Simulation summary

Crystal, System, Theory, Remark, IR intensity per cell summed over both in-plane directions [km/mol]
hydroxylated (101) face of α-cristobalite SiO2 with 4.9 OH nm⁻² present as single silanols, "band of the Si-O stretch of O bonded to Al and Si (mixed with the bend of OH bonded to Al and Si; one mode per cell) at the reacting site after the step O-SiMe3* + AlMe2(OiPr) → O-AlMe(OiPr)* + SiMe4 (earlier: SiMe3(NMe2) binds at O-H and loses NMe2 as HNMe2), slab model with a cell area of 1.6 nm²", PBEsol, "not checked against measurements; the product may have lower forms; rough, from few k-points", 290